As2O5 (space group P4_12_12) by HSE06 hybrid DFT -> calculated direct band gap 3.66 eV, calculated fundamental gap including spin–orbit effects 3.66 eV
GdBrCl (space group R3m) by HSE06 hybrid DFT -> calculated direct band gap 1.66 eV
CuMg2NiO4 (space group Imma) by HSE06 hybrid DFT -> calculated direct band gap 3.66 eV, density ρ 5.21 g cm⁻³, signed distance to the hull of all other phases (positive above) 50 meV per atom
Li3Ba2EuBi3 (space group P6_3/mcm) by HSE06 hybrid DFT -> calculated direct band gap 0.99 eV
FeHf2ZrN5 (space group Cmc2_1) by r2SCAN meta-GGA -> calculated direct band gap 0.74 eV
MgBe8P6 (space group P2/c) by HSE06 hybrid DFT -> calculated direct band gap 1.84 eV
V2SiO4 (space group Fd-3m) by HSE06 hybrid DFT -> calculated direct band gap 3.07 eV, density ρ 4.65 g cm⁻³, signed distance to the hull of all other phases (positive above) -49 meV per atom
ZnPdScF7 (space group Pmmm) by r2SCAN meta-GGA -> calculated direct band gap 1.81 eV
RbKAgO(NO3) (space group P-1) by HSE06 hybrid DFT -> calculated direct band gap 2.33 eV
TiV2O6 (space group I4/mmm) by r2SCAN+U -> calculated direct band gap 0.44 eV
NiCoO2 (space group R-3m) by HSE06 hybrid DFT -> calculated direct band gap 4.36 eV, density ρ 6.65 g cm⁻³, signed distance to the hull of all other phases (positive above) 19 meV per atom
Zn2SiO4 (space group P4_122) by HSE06 hybrid DFT -> calculated direct band gap 4.58 eV; vs measured: Zn2SiO4 (willemite, R-3): band gap = 5.4 eV
Fe3GaO6 (space group Pna2_1) by HSE06 hybrid DFT -> calculated direct band gap 3.53 eV, density ρ 5.27 g cm⁻³, signed distance to the hull of all other phases (positive above) 31 meV per atom
Ga2GeWN4 (space group P3m1) by r2SCAN meta-GGA -> calculated direct band gap 1.30 eV
Cr2Se2S (space group C2/c) by HSE06 hybrid DFT -> calculated direct band gap 0.93 eV
KNaTiF6 (space group P2_12_12_1) by r2SCAN meta-GGA -> calculated direct band gap 5.56 eV
TiNb3O6 (space group R-3) by r2SCAN+U -> calculated direct band gap 0.94 eV
ScTh3P2O3N (space group P3m1) by HSE06 hybrid DFT -> calculated direct band gap 2.02 eV
CdFe2S4 (space group P-3m1) by HSE06 hybrid DFT -> calculated direct band gap 1.34 eV
TiF4 (space group Fdd2) by r2SCAN+rVV10 -> calculated direct band gap 5.08 eV
ordered Sc0.6In0.4N (space group R-3m) by r2SCAN meta-GGA -> calculated direct band gap 2.23 eV
TiReO4 (space group C2/m) by HSE06 hybrid DFT -> calculated direct band gap 1.76 eV
Cu3BeO4 (space group P4_2/mmc) by PBE0 -> calculated direct band gap 3.39 eV, density ρ 5.62 g cm⁻³, signed distance to the hull of all other phases (positive above) 21 meV per atom
Bi2Zn2Mn3In4Te8 (space group Pmm2) by HSE06 hybrid DFT -> calculated direct band gap 0.75 eV
BaO (space group F-43m) by r2SCANh -> calculated direct band gap 4.62 eV, density ρ 4.91 g cm⁻³, signed distance to the hull of all other phases (positive above) 99 meV per atom; vs measured: BaO (NaCl type, Fm-3m): smallest direct gap = 3.98 eV (single crystal, 2 K, direct gap at X point); BaO (rock salt, Fm-3m): density = 5.992 g/cm³ (298 K, X-ray density)
alpha-MnTe (space group P6_3/mmc) by HSE06 hybrid DFT -> calculated direct band gap 2.14 eV; vs measured: smallest direct gap = 1.3 eV (NiAs type, approximate)
Cu11O8(AsO4)2 (space group P-1) by HSE06 hybrid DFT -> calculated direct band gap 2.22 eV
Ba2Mn2OSe2F2 (space group I4/mmm) by HSE06 hybrid DFT -> calculated direct band gap 3.15 eV
SrLaCrRuO6 (space group P2) by HSE06 hybrid DFT -> calculated direct band gap 1.77 eV
ZnIn2SiN4 (space group Pc) by r2SCAN meta-GGA -> calculated direct band gap 0.86 eV
Li7PS2 (space group R-3) by HSE06 hybrid DFT -> calculated direct band gap 1.58 eV
ordered BeAs0.5P1.5 (space group Imm2) by HSE06 hybrid DFT -> calculated direct band gap 0.17 eV